{"compound": "SiF3-NHSiH3 + H2O reaction in aqueous solution (Si–N cleavage, silicon nitride cluster model)", "system": "associative reaction in pure water with 6 more waters included explicitly", "method": "LC-ωPBE-D3(BJ)/SMD//B3LYP-D4", "remark": "this method missed its lab check; no saddle was found, so a constrained structure stands in for it", "ΔG‡ for Si-N bond cleavage via TS3 measured from the separated reactants at 25 °C [kJ/mol]": -6.6}
{"compound": "α-Al2O3", "system": "interstitial Cu atom complexed with Mg substituting for Al, charge +1, spin 1/2, about C1 symmetry, nucleus: O with 4 Al at 1.90 to 2.08 Å and 1 Cu at 2.09 Å, 2.09 Å from the atom with the most spin", "method": "r2SCAN on HSE06 geometries", "remark": "in a test radical the isotropic part was over 25% off the all-electron value", "isotropic part of the ¹⁷O hyperfine tensor [MHz]": 4.82, "¹⁷O anisotropic HFCC A_aniso (A∥ = A_iso + 2A_aniso) [MHz]": -0.57}
{"compound": "Sn at the Σ5 (310)[001] symmetric tilt grain boundary in fcc Ir", "system": "substitutional at Ir site, 4.28 solute atoms/nm²", "method": "DFT-r2SCAN", "remark": "the solute changed the boundary's structure", "d_min(Sn-Ir) [angstrom]": 2.75, "Q_Bader of solute Sn [e]": 1.08, "solute-induced expansion normal to the boundary (relative to the clean boundary) [angstrom]": 0.17}
{"compound": "rock-salt PbSe", "system": "interstitial Si atom, μi = μi(pure element) for every species", "method": "DFT-HSE06", "remark": "a lower state may be missing; not checked against measurements", "midgap formation energy [eV]": 1.66, "ground-state defect charge for EF − EV = Eg/2 [e]": 4, "formation energy at the VBM for charge state +4 [eV]": 0.22, "formation energy at the VBM for charge state +2 [eV]": 1.18}
{"compound": "bilayer of GaSe-type In2SSe (S-In-In-Se from the bottom) in AbbA CbbC stacking", "system": "stacking written from the bottom layer up, anion sites capitalized", "method": "rev-vdW-DF2", "remark": "not checked against measurements", "calculated E_gap [eV]": 1.04}
{"compound": "diamond-cubic Ge (Fd-3m) with 3.12% of its atoms replaced by O (1.4×10²¹ cm⁻³)", "system": "periodic array of neutral dopants, at the undoped r2SCAN lattice, site symmetry mm2, no spin-orbit coupling, conduction band edge taken at L", "method": "DFT-r2SCAN", "remark": "not checked against measurements; the host is distorted throughout the cell; another form is close in energy, and other methods may prefer it; its carriers are neither clearly free nor bound; the valence band edge is ill-defined", "calculated ⟨E⟩ − Ev of the impurity band in the bandgap [eV]": 0.14, "calculated lower edge of the in-gap impurity band relative to the VBM [eV]": -0.22, "calculated upper edge of the in-gap impurity band relative to the VBM [eV]": 0.60, "occupancy of the in-gap impurity band [%]": 3, "O character of the in-gap impurity band [%]": 3, "fraction of the in-gap impurity band localized on the nearest neighbors of O [%]": 37}
{"compound": "otherwise H-passivated Si(001)-(2 × 1) surface", "system": "reaction F* + H* → HF(g) (recombinative desorption) at facing atoms of two dimer rows (Si-F and Si-H), slab area 2.36 nm² per cell", "method": "transition-state theory on HSE06-D3(BJ)//r2SCAN+rVV10 with a ωB97M-V cluster correction", "remark": "r2SCAN+rVV10 missed its lab check on barriers", "decimal log of the per-second rate constant for surmounting the reaction barrier at 400 °C": -12.8, "decimal log of the per-second rate constant for surmounting the reaction barrier at 600 °C": -6.8, "decimal log of the per-second rate constant for surmounting the reaction barrier at 800 °C": -3.0, "decimal log of the per-second rate constant for surmounting the reaction barrier at 1000 °C": -0.4}
{"compound": "reaction SiI3OCH(CH2N(CH3)2)(CH3)* ⟶ dmap* + SiI3* on a NiSi(010) slab terminated by Ni and Si (cell axes ordered b < a < c)", "system": "dmap: 1-dimethylamino-2-propoxide", "method": "harmonic transition-state theory on rev-vdW-DF2", "remark": "this method missed its lab check on barriers; the surface itself rearranges; the path may rise further; it probably has a faster way to split; only an estimate, as no saddle converged", "log10 of the forward rate constant in s⁻¹ at 200 °C": 11.0, "log10 of the forward rate constant in s⁻¹ at 300 °C": 11.3, "log10 of the forward rate constant in s⁻¹ at 400 °C": 11.6}
{"compound": "clean m-HfO2(-111)", "system": "C atom (bonded to H, C and S; one of 2 alike) of intact adsorbed thiophene, surface concentration Γ = 0.76 nm⁻²", "method": "PBEsol ΔSCF on r2SCAN+rVV10 geometries", "remark": "not checked against measurements", "core-level C 1s binding-energy shift (relative to C bonded to H, C and S in gaseous thiophene) [eV]": -0.41}
{"compound": "AbA BaB AcA CbC BcB polytype of 5-layer WSe2", "system": "stacking written from the bottom layer up, anion sites capitalized", "method": "optB86b-vdW", "remark": "not checked against measurements; sensitive to the choice of valence shells", "interlayer binding energy per unit area per interface [meV/Å^2]": 25.13}
{"compound": "elementary step Al(CH3CH(CH2)CH3)3* → Al(CH3CH(CH2)CH3)2* + CH3CH(CH2)CH3* on a CO-precovered (7.3 nm⁻²) Al/Ni-terminated NiAl(110) slab", "system": "cell cross-section 1.64 nm^2", "method": "harmonic transition-state theory on RPBE//rev-vdW-DF2", "remark": "it may split as it lands; the barrier may be far too high, as the top wasn't joined to the reactant; no saddle, as the path falls straight to the products; may be too fast, as any rise to the separated fragments isn't counted; the reactant is unbound in this method, so this means little", "log10 of the forward rate constant in s⁻¹ at 200 °C": -5.9, "log10 of the forward rate constant in s⁻¹ at 300 °C": -2.9, "log10 of the forward rate constant in s⁻¹ at 400 °C": -0.9}
{"compound": "oxidation of the Al–N bond in the AlN cluster model Al(OH)2(H2O)-NH2 by Br2 in aqueous solution", "system": "3 extra explicit H2O, [etchant] = 1 M, multistep oxidation pathway", "method": "ωB97M-V/C-PCM//B3LYP-D4", "remark": "this method missed its lab check; the change with temperature is unreliable; the metal has fewer neighbors than in many solids, so may react far more easily than its film; the metal may hold too few waters; ωB97M-V's barriers on metals are below measured ones", "log10 of the reaction rate per bond in 1/s from the Eyring equation at 80 °C with 1 M etchant": -2.4}
{"compound": "atomic I adsorbed on Co/Si-terminated CoSi(100) precovered with 1.9 (Cp) per nm²", "system": "1.56 nm² cell", "method": "rev-vdW-DF2", "remark": "this method missed its lab check on clean surfaces; the clean surface's cell may differ in width", "change in E_ads with respect to the pristine surface (positive = less strongly bound) [eV]": -0.10}
{"compound": "Cl loss from Al(CH3)2Cl* to give Al(CH3)2* and Cl* on the Al-terminated (110) facet of Al3Ta already carrying 17.9 Ta adatoms per nm²", "system": "cell cross-section 1.4 nm^2", "method": "harmonic transition-state theory on rev-vdW-DF2", "remark": "this method missed its lab check on clean surfaces' barriers; no saddle was found on the path; may be too fast, as any rise to the separated fragments isn't counted", "reactive sticking coefficient at 300 °C (log10)": 0.0}
{"compound": "solid Tb(bipy)(hfac)3", "system": "disordered molecular crystal modeled as ordered, space group P-1, 4 formula units in the primitive cell", "method": "rev-vdW-DF2", "mean bond length ⟨d(Tb–O)⟩ [angstrom]": 2.354, "mean bond length ⟨d(Tb–N)⟩ [angstrom]": 2.516, "shortest intermolecular fluorine–hydrogen contact distance [angstrom]": 2.38, "shortest intermolecular fluorine–carbon contact distance [angstrom]": 3.01, "shortest intermolecular nitrogen–carbon contact distance [angstrom]": 3.24, "shortest intermolecular terbium–fluorine contact distance [angstrom]": 4.25}
{"compound": "aqueous [Mo(C2O4)(H2O)4]⁺", "system": "octahedral, quartet, ligand bound by 2 carboxyl O; ligand, in any protonation state: oxalate", "method": "B3LYP-D4/C-PCM with no outer waters", "max. harmonic vib. freq. [cm-1]": 3797}
{"compound": "Ti–O bond rupture upon OH⁻ attack on the Ti-silicate model compound Ti(OSiH3)2(OH)-OSiH3 in aqueous media", "system": "1 M etchant, +3 explicit H2O, hydrolytic cleavage", "method": "PBE0-D3(BJ)/SMD//B3LYP-D4", "remark": "this method missed its lab check; includes the metal's uptake of water; the metal may hold too few waters; forms with a further bridge, which can be much lower, were left out", "Gibbs free energy of the reactant complex relative to the separated reactants at 25 °C [kJ/mol]": -20.3, "transition-state Gibbs energy with respect to the separated reactants (Ti–O scission, 25 °C) [kJ/mol]": 6.6, "G_rel of the product complex (25 °C, reference: infinitely separated reactants) [kJ/mol]": -15.6}
{"compound": "single copper adatom at a close-packed step of Au(100)", "method": "r2SCAN+rVV10", "remark": "this method missed its lab check on metal adatoms", "adsorption energy at the step foot, relative to the free atom (negative = bound) [eV]": -3.788}
{"compound": "Br-adsorbed Ru(10-10) (θ = 8.7 Br/nm², initially adsorbate-free surface)", "system": "0.92 nm^2 surface supercell", "method": "r2SCAN+rVV10", "remark": "r2SCAN+rVV10's magnetism here may be an artefact", "mean QTAIM (Bader) atomic charge of added Br bonded to 3 Ru [e]": -0.35, "mean Br-Ru bond length for added bromine bonded to 3 Ru [angstrom]": 2.616}
{"compound": "amorphous InGaZnO_x (In/Ga/Zn molar ratio 1/3/2)", "system": "O atom (neighbours Zn at 1.98 Å (which has 5 O), In at 2.05 Å (5 O), In at 2.14 Å (6 O), In at 2.21 Å (6 O)), no defects, quench #6, broadening = 1 eV, energy calibrated to expt. ZnO peak", "method": "r2SCAN with a full core hole", "remark": "such values missed their lab check; a learned potential made the glass", "onset energy of the oxygen K-edge NEXAFS spectrum at the 0.25 Mb level [eV]": 532.11, "O K-edge XAS centroid (528–548 eV) [eV]": 538.63, "O K-edge XAS peak position (1st of 3 peaks) [eV]": 534.0, "energy of the 2nd of 3 maxima in the oxygen K-edge X-ray absorption spectrum [eV]": 537.9, "O K-edge XANES peak position (peak 3 of 3) [eV]": 539.8}
{"compound": "amorphous In-Ga-Zn oxide (In:Ga:Zn = 3:2:1)", "system": "In atom (bonded to 5 O; 3.99 Å from the defect) at an O vacancy (charge 0; the missing O was bonded to 3 In and 1 Ga; nearest metals In at 1.9 Å, In at 2.1 Å, In at 2.4 Å, Ga at 2.4 Å and Ga at 3.7 Å)", "method": "LAK on r2SCAN geometries", "remark": "such values missed their lab check, which had only other elements; a learned potential made the glass; it may ionize in a larger cell", "C_Q (e²qQ/h) of ¹¹⁵In [MHz]": 70}
{"compound": "reaction Mo(C6H6)2* + O* → Mo(cyclo[CCHCHCHCHCH])(C6H6)* + OH* on Mo(110) precovered with 9.1 O per nm²", "system": "cell cross-section 1.75 nm^2", "method": "harmonic transition-state theory on rev-vdW-DF2", "remark": "this method missed its lab check on clean surfaces' barriers; the barrier may be far too high, as the path may not begin at the reactant's lowest pose; may be too fast, as any rise to the separated fragments isn't counted", "log10 k_fwd (s⁻¹ per site, unit coverages) at 200 °C": -2.4, "log10 k_fwd (s⁻¹ per site, unit coverages) at 300 °C": 0.2, "log10 k_fwd (s⁻¹ per site, unit coverages) at 400 °C": 2.1}
{"compound": "hydroxyl-covered monoclinic ZrO2(-111) with a bridging OH density of 4.5 × 10¹⁴ cm⁻²", "system": "Zn atom (bonded to 2 C, and to 2 O of the surface) of intact adsorbed ZnEt2, surface concentration Γ = 0.75 nm⁻²", "method": "r2SCAN+rVV10", "remark": "a bond of the surface opens", "smallest bond length d(Zn–C) [angstrom]": 1.99, "d_max(Zn–C) [angstrom]": 2.06, "shortest Zn(adsorbate)–O(surface) bond length [angstrom]": 2.07, "max. Zn-O bond length (adsorbate-substrate) [angstrom]": 2.14, "vertical position with respect to the top non-H surface atom prior to adsorption [angstrom]": 0.9}
{"compound": "substitutional Mn on the Ru sublattice at the Σ7 (321)/[-111] STGB in CsCl-type RuAl", "system": "one solute per 1.00 nm² of boundary area", "method": "DFT-PBEsol", "remark": "not checked against measurements", "solute segregation energy to the energetically preferred site from a substitutional site in bulk RuAl (negative if bound) [eV]": -0.26}
{"compound": "Nb(N(CH3)2)5 + CH3 → Nb(CH3NCH2)(N(CH3)2)4 + CH4 in the gas phase", "method": "PBE0-D3(BJ)//ωB97X-D3(BJ)", "remark": "the same calculation in ωB97M-V missed its lab check on activation energies", "activation enthalpy ΔH‡ at 298 K for the doublet pathway from isolated reactants [kJ/mol]": 13.5}
{"compound": "gaseous As2", "system": "name: diarsenic", "method": "binary-encounter-Bethe (BEB) theory on G0W0 levels//ωB97X-D3(BJ)", "remark": "not checked against measurements", "electron energy at the ionization cross section maximum [eV]": 50}
{"compound": "the reaction cyclo[CH(SiI)CHCHCHCH]* → (Cp)* + SiI* on Mo/Si-terminated tetragonal MoSi2(110)", "method": "optB88-vdW//rev-vdW-DF2", "remark": "not checked against measurements", "energy change of the surface reaction, each species adsorbed on its own [eV]": 0.28}
{"compound": "amorphous In-Zn oxide (In:Zn = 1:5)", "system": "Zn atom (with a share of the trapped electrons; neighbours O at 1.93, 1.99 and 2.00 Å; nearest metal Zn at 2.43 Å; 2.31 Å from the defect) at interstitial H (charge -1; as a hydroxyl; nearest metals Zn at 2.0 Å, Zn at 2.3 Å, Zn at 2.5 Å, Zn at 2.5 Å and Zn at 2.8 Å)", "method": "HSE06 on r2SCAN geometries", "remark": "such values missed their lab check; a learned potential made the glass; it may ionize in a larger cell; metals trap two of the electrons, and in HSE06 such forms are almost never as stable as charge +1", "⁶⁷Zn NMR quadrupolar coupling parameter C_Q [MHz]": 9.8, "quadrupolar asymmetry parameter ηQ": 0.39}
{"compound": "GaN", "space_group": "P6_3mc, No. 186", "system": "struck N lattice atom, wurtzite, coordinated by 4 Ga, 192-atom supercell at 0 K, recoil direction about 3° from [10-10] and 59° from the direction to a bonded neighbor, impact parameter 0.5 Å with the Ga atom 3.7 Å ahead", "method": "r2SCAN molecular dynamics", "remark": "not checked against measurements", "stored defect energy after relaxation (20.6 eV PKA) [eV]": 8.15}
{"compound": "the reaction AlH2Cl* → AlHCl* + H* on Al/Cu-terminated η2-CuAl(001) (axes b < c < a)", "method": "RPBE//rev-vdW-DF2", "barrier height from the adsorbed reactant to the transition state [eV]": 0.76, "apparent activation energy relative to the gas-phase reactant [eV]": -0.87}
{"compound": "non-crystalline Ga-Zn oxide of metal composition Ga:Zn = 1:1", "system": "O atom (neighbours Ga at 1.83 Å (which has 4 O), Ga at 1.90 Å (4 O), Ga at 1.93 Å (5 O)), no defects, quench #7, broadening = 1 eV, energy calibrated to expt. ZnO peak", "method": "r2SCAN with a full core hole", "remark": "not checked against measurements; a learned potential made the glass", "O K-edge XAS peak cross-section (1st of 3 peaks) [Mb]": 1.19, "O K-edge absorption cross section at the 2nd of 3 peaks [Mb]": 1.16, "σ_peak (O K-edge XAS, peak 3 of 3) [Mb]": 0.71}
{"compound": "quartz (SiO2)", "space_group": "P3_221, No. 154", "system": "interstitial Na atom complexed with Sn substituting for Si, ground-state structure at each charge state q", "method": "DFT-r2SCAN", "remark": "depends on the cell's size; not checked against measurements", "rate of change with pressure of ET − EV for the (+1/0) level [meV/GPa]": 99, "pressure coefficient of the energy separation from the (+1/0) level up to the CBM [meV/GPa]": -6}